According to DFT (PBEsol), monolayer MoS₂ with an adsorbed Ag_5 cluster (putative global minimum, unreacted with the surface) (remark: the same calculation in r2SCAN+rVV10 missed its lab check) has an energy gain per atom on clustering of isolated adatoms (positive if clustering is favorable) of 0.95 eV, a detachment energy of one atom to an isolated adatom of 1.27 eV, an excess energy per atom relative to the bulk metal of 1.31 eV, a cohesive energy per atom of the adsorbed cluster, including its bonding to the surface, vs. free atoms (positive = bound) of 1.78 eV and a fragmentation energy, N → 3 + 2 atoms, both fragments adsorbed of 1.49 eV.
At the r2SCAN meta-GGA level, a Ga atom (bonded to 4 O at 1.83 to 1.86 Å) (the lower in coupling of 2 such) in amorphous Ga-Zn-O with Ga:Zn = 5:1 (sample 2, generated by quenching, no defect introduced) (remark: such values missed their lab check; a learned potential made the glass) shows a C_Q (e²qQ/h) of ⁷¹Ga of 9.5 MHz and an EFG asymmetry parameter η of 0.77.
According to PBEsol + Boltzmann transport with a constant mean free path, orthorhombic Lu₆Ni₂Sn [Immm] (r2SCAN-relaxed structure, a < b < c) (remark: not checked against measurements) has a transverse Lorentz-force magnetoresistance Δρ/ρ (mean over three axes, B × MFP = 100 T nm) of 3.8 %, a transverse Lorentz-force magnetoresistance Δρ/ρ (mean over three axes, B × MFP = 1000 T nm) of 92 %, an orbital magnetoresistance with field parallel to current (average of three axes, B times mean free path = 100 T nm) of 1.6 % and an orbital magnetoresistance with field parallel to current (average of three axes, B times mean free path = 1000 T nm) of 25 %.
At the PBE0-D3(BJ)//ωB97X-D3(BJ) level, the reactant complex of the gas-phase ligand exchange MoO2Br2 + Zn(C2H5)2 → MoO2(C2H5)Br + Zn(C2H5)Br (singlet) (remark: not checked against measurements) shows a ΔH_298 with respect to the isolated reactants of -22.1 kJ mol⁻¹.
At the transition-state theory on optB88-vdW//r2SCAN+rVV10 level, tetrakis(tert-butoxo)hafnium adsorbed on a full inhibitor layer of (dimethylamino)trimethylsilane (bound by SiMe3(NMe2) → SiC5H14N* + ½ H2; 1.9 per nm²), less one molecule per cell, on pristine Ru(0001) (10 Pa gas pressure, 1.57 nm² cell) (remark: not checked against measurements; the inhibitors move aside, over an unknown barrier; with estimated vibrations) shows a log10 θ_eq of the intact molecule at 250 °C, neglecting reactions of -3.4.
According to r2SCAN+rVV10 on rev-vdW-DF2 geometries, an ordered monolayer of the thiol C6H6S (R-SH → RS* + ½ H2, R = phenyl) on clean copper (111) surface (2-molecule cell, 4.55 molecules/nm²) (remark: not checked against measurements; without the metal adatoms that real thiolates bind) has a monolayer formation energy per molecule from the uncoated substrate and the vapor (negative values favorable) of -1.59 eV.
At the HSE06 on r2SCAN geometries level, an O atom (bonded to 3 In and 1 Zn; 3.39 Å from the defect) at an O vacancy holding one H (charge +1; as H on metal; the missing O was bonded to 3 In; nearest metals In at 1.9 Å, In at 2.2 Å, In at 2.8 Å, In at 3.3 Å and In at 3.6 Å) in amorphous In-Ga-Zn oxide (In:Ga:Zn = 10:1:1) (remark: such values missed their lab check; a learned potential made the glass) shows a ¹⁷O quadrupolar coupling constant C_Q of 3.89 MHz.
According to r2SCAN+rVV10, a full inhibitor layer of (tert-butyl)(dimethylamino)dimethylsilane (bound by SiMe2(tBu)(NMe2) + H* → SiC6H15* + C2H7N) on a-HfO₂ with an OH site density of 6.7 sites/nm² (grafting density 1.7 molecules/nm², 1.19 nm² simulation cell) (remark: one patch of a glass that a learned potential made; this layer may not form) has a maximum gap diameter in the layer after loss of its most weakly bound molecule of 8.2 Å, a van der Waals surface coverage of 0.67, a largest opening diameter of 3.1 Å and a ⟨z_top⟩ of the adsorbed molecules relative to the surface of 4.2 Å.
At the ωB97X-D3(BJ) level, gaseous SnMe3(NMe2)⁻ (doublet, anion of: (dimethylamido)trimethyltin) (remark: the ion is at best metastable) shows a largest ∠C–Sn–N of 169 °.
According to ωB97M-V/SMD//B3LYP-D4 with 12 explicit outer waters, aqueous [Si(C2H4NO2)(OH)3] (trigonal bipyramidal, singlet, ligand bound by 1 amine N and 1 carboxyl O; ligand, in any protonation state: glycinate) has an intrinsic atomic orbital charge summed over the explicit outer waters of -0.05 e.
According to HSE06 hybrid DFT, an O vacancy near the interface in HfO₂/SiO₂/Si(110) (1.0 Å into the amorphous SiO2 from interface 2, the first interface of SiO2 with HfO2, at a site bonded to 2 Hf + 1 Si) (remark: one site in one model; this method missed its lab check) has an isotropic Si-29 hyperfine coupling constant of the atom with the largest spin density, charge state +1 of -891.1 MHz.
According to PBE0-D3(BJ)/SMD//B3LYP-D4, the cleavage of the Si–O bond by aqueous NH₂O⁻ in the Si(OH)F₂-OSiH₃ cluster model of SiO₂ (associative attack at 1 molar etchant, with 3 more water molecules included explicitly) (remark: this method missed its lab check) has a G(product complex) − G(separated reactants) at 25 °C of -31.8 kJ mol⁻¹.
At the HSE06 ΔSCF on r2SCAN+rVV10 geometries level, an O atom (in a molecule with no bond to the surface; bonded to H and C; donating an H bond to O) of intact adsorbed CF3COOH on (101) surface of α-cristobalite SiO₂ with a single-silanol density of 4.9 nm⁻² (adsorbed at a surface density of 0.61 × 10¹⁴ per cm²) (remark: its lab check passed, but had no case like this) shows an E_B(O 1s) (adsorbate-free surface E_vac = 0, calibrated to one experimental line) of 540.17 eV and an O 1s core-level shift with respect to the substrate line of 2.21 eV.
At the HSE06 on r2SCAN geometries level, O on N's site at the threading mixed (a+c) dislocation in GaN [P63mc] (Burgers vector 1/3⟨11-23⟩, line along [0001], glide plane (1-100), lowest core structure found, one defect per 10.4 Å of line) (remark: not checked against measurements) shows a stable q (core site, E_F − E_V = E_g/2) of 1 e, an equilibrium charge state q in the bulk for E_F = E_VBM + E_g/2 of 1 e and a charge transition level ε(+1/-1) at the dislocation core, relative to the bulk VBM of 2.36 eV.
According to HSE06 ΔSCF on r2SCAN+rVV10 geometries, an O atom (in C4H13N2OZr; bonded to H and Zr, and to Zr of the surface) of the adsorbed product of the step O-Zr(NMe2)3* + H2O → O-Zr(NMe2)2(OH)* + HNMe2 (earlier: Zr(NMe2)4 binds at O-H and loses NMe2 as HNMe2) on hydroxylated (1̄11) surface of monoclinic ZrO₂ with 4.5 bridging OH groups per nm² (adsorbed at a surface density of 0.75 × 10¹⁴ per cm²) (remark: not checked against measurements; the product may have lower forms) has an O 1s binding energy shift relative to O bonded to 2 H in gas-phase H₂O of -3.18 eV.
According to HSE06 on r2SCAN geometries, an O atom (bonded to 3 Ga; 3.12 Å from the defect) at an O vacancy holding one H (charge +1; as H on metal; the missing O was bonded to 4 Ga; nearest metals Ga at 1.8 Å, Ga at 2.1 Å, Ga at 2.2 Å, Ga at 2.3 Å and Ga at 3.4 Å) in Ga₂O₃ (amorphous) (remark: such values missed their lab check; a learned potential made the glass) has a ¹⁷O quadrupolar coupling constant C_Q of 5.30 MHz.
At the r2SCAN+rVV10 level, Na single atom on free-standing 1L 1T-PtSe₂ with one V_Pt (adsorbed state reached from the upper face, periodic substrate layer of 47 atoms) shows an E_HOMO vs. vacuum level on the side with the atom of -4.66 eV and an energy of the lowest unoccupied state referenced to the atom-side vacuum level of -4.36 eV.
At the optB88-vdW//rev-vdW-DF2 level, the reaction Ti(CH3CH(CH3)O)4(g) + 2 SiCl4(g) + 2 H2(g) → TiSi2(s) + 4 CH3C(CH3)O(g) + 8 HCl(g) (remark: this method missed its lab check, putting depositions too far uphill) shows a ΔE_elec of reaction of 12.27 eV, a Gibbs reaction energy at 200 °C, all gases at 1 bar each of 6.23 eV, a Gibbs reaction energy at 300 °C, all gases at 1 bar each of 5.12 eV and a Gibbs reaction energy at 400 °C, all gases at 1 bar each of 4.01 eV.
At the transition-state theory on optB88-vdW//r2SCAN+rVV10 level, the reaction Hf(NMe2)4 → C8H23HfN4* + H* (by C-H scission, on the surface's metal atoms; Hf(NMe2)4 = tetrakis(dimethylamido)hafnium) on 0.50 ML O/Mo(110) in the (2×1) phase (3-fold hollow sites) (10 Pa gas pressure, 1.12 nm² cell) (remark: r2SCAN+rVV10 missed its lab check on sticking probabilities; a lower path may exist; crowded by its periodic images; other bonds change too; the adsorbed molecule has a nearly broken bond; with estimated vibrations) shows an Arrhenius activation energy for reaction from the adsorbed state (250 °C) of 0.82 eV and a log10 k_fwd (k_fwd in s⁻¹, adsorbed reactant) at 250 °C of 4.7.
At the r2SCAN molecular dynamics level, the recoil ejection of F from the surface of HF/Si(100) at a coverage of 6.8 HF per nm² (starting from the clean p(2×2) buckled-dimer surface) (8.629 eV primary knock-on atom F in the topmost position, 1 F–Si bond to the slab, directed along the normal toward vacuum, 1.18 nm² cell, 0 K, one simulation) shows a surface-normal KE of F (t = 75.25 fs) of 0.70 eV.
At the r2SCAN with semicore states level, an O atom (bonded to 1 In and 2 Ga at 1.83 to 2.26 Å) in amorphous In-Ga-Zn oxide (In:Ga:Zn = 1:3:2) (defect-free, quenched sample 7) (remark: such values missed their lab check; a learned potential made the glass) shows a ¹⁷O quadrupolar coupling constant C_Q of 5.60 MHz.
At the HSE06 on r2SCAN geometries level, a Zn atom (bonded to 4 O; 3.96 Å from the defect) at interstitial H (charge +1; as a hydroxyl; nearest metals Zn at 2.3 Å, In at 2.3 Å, Zn at 2.4 Å, Ga at 2.7 Å and Zn at 3.0 Å) in a-InGaZnO (In:Ga:Zn = 2:1:3) (remark: such values missed their lab check; a learned potential made the glass) shows a ⁶⁷Zn C_Q of 15.5 MHz.
According to DFT-LDA, polar orthorhombic (Pca21) HfO2 with uncompensated vacancies on 1.56% of the O sites ((111) film at 0% biaxial strain, Hf32O63 cell, lowest unconstrained path found for polarization reversal in 32 formula units) (remark: not checked against measurements; a path that begins at a vacancy wasn't tried) has a polarisation switching barrier of 55.2 meV per formula unit.
At the HSE06 ΔSCF on r2SCAN+rVV10 geometries level, a Cl atom (in AlClHO; bonded to Al; accepting an H bond from O) of the adsorbed product of the step O-AlCl2* + H2O → O-AlCl(OH)* + HCl (earlier: AlCl3 monomer binds at O-H and loses Cl as HCl) on hydroxylated α-Al₂O₃(0001) (15.3 bridging OH/nm²) (adsorbed at a surface density of 0.73 × 10¹⁴ per cm²) (remark: its lab check passed, but had no case like this; the product may have lower forms) shows an E_B(Cl 2p3/2) (adsorbate-free surface E_vac = 0, calibrated to one experimental line) of 202.38 eV.
At the RPBE//rev-vdW-DF2 level, the reaction Ti(N(CH3)2)(NH2)* → Ti(HN(CH3)2)(NH)* on N/Ti-terminated TiN(100) (remark: this method puts whole depositions too far uphill) shows a ΔE of reaction with adsorbates at infinite separation of 0.83 eV.
At the PBEsol (partly with r2SCAN force constants) + T-matrix and Boltzmann transport level, O on P's site in zinc-blende BP [F-43m] (neutral, 1 unpaired electron, 1e20 defects/cm³) (remark: the same calculation in r2SCAN missed its lab check; leaves out scattering by the defect's spin or reorientation; from a small supercell, whose images affect the defect strongly) shows a lattice thermal conductivity suppression (1 − κ_L/κ_L,0) at room temperature of 52 % and a defect contribution to the thermal resistivity at room temperature of 2.2 m K/kW.
At the LAK on r2SCAN geometries level, bulk SnO₂ (P42/mnm) in which Cl substitutes for 2.08 mol% of the O (dopant density 1.1×10²¹ cm⁻³) (periodic neutral dopants on C_2v sites, pristine r2SCAN cell, no SOC) (remark: the same calculation in HSE06 missed its lab check; another form is close in energy, and other methods may prefer it) shows an E_F − E_VBM of 3.451 eV, an upward shift of the absorption onset energy of 1.449 eV, an electron effective mass from the plasma frequency of 0.409 m0 and an intraband plasma frequency of 1.97 eV.
At the ωB97M-V/SMD//B3LYP-D4 with no outer waters level, [Zn(NCS)(H₂O)₅]+ in water (octahedral, singlet, ligand bound by 1 N; ligand, in any protonation state: thiocyanate) shows an E(HOMO) of -8.733 eV, a lowest unoccupied molecular orbital (LUMO) energy (state may be diffuse) of 0.403 eV, a ΔE_solv (continuum model) of -400.1 kJ mol⁻¹ and an electric dipole moment with respect to the center of mass of 20.56 D.
According to HSE06 (partly with r2SCAN force constants) + T-matrix, the point defect Bᵢ in cubic diamond (C) (q = +1) (remark: not checked against measurements; from a small supercell, whose images affect the defect strongly) has a phonon frequency at the scattering resonance of 7.4 THz.
At the transition-state theory on rev-vdW-DF2//r2SCAN+rVV10 level, the reaction HfCl4 → HfCl3* + Cl* at a full inhibitor layer of isopropanol (bound by iPrOH → C3H7O* + ½ H2; 4.0 per nm²), less one molecule per cell, on pristine W(110) (10 Pa gas pressure, 1.48 nm² cell) (remark: not checked against measurements; an unconfirmed saddle; with estimated vibrations) shows a lg(r_net / s⁻¹) per site, competing pathways excluded, T = 150 °C of 4.2, a lg(r_net / s⁻¹) per site, competing pathways excluded, T = 250 °C of 4.1 and a lg(r_net / s⁻¹) per site, competing pathways excluded, T = 350 °C of 3.5.
According to binary-encounter-Bethe (BEB) theory on Hartree-Fock orbitals with an ωB97M-V threshold, gaseous Ta(NtBu)(NEt2) (name: (tert-butylimido)(diethylamido)tantalum) (remark: not checked against measurements; Hartree-Fock's electronic state may differ from DFT's) has a maximum total electron ionization cross section σ_max of 30.5 Å² and a position of the maximum in the electron ionisation cross-section of 73 eV.
According to r2SCAN+rVV10, a freestanding (100)-oriented tetragonal Hf₀.₅Zr₀.₅O₂ (P42/nmc) thin film with a thickness of 8 cation layers (indexed with a = 3.6 Å, b = 3.6 Å, c = 5.2 Å, alternating Hf/Zr layers, coverage of 5 H₂O per 37 Å² surface cell on each side) (remark: this method missed its lab check) has a surface energy σ (mean of both faces, relative to the crystal and free H2O at 0 K) of -0.8 J/m².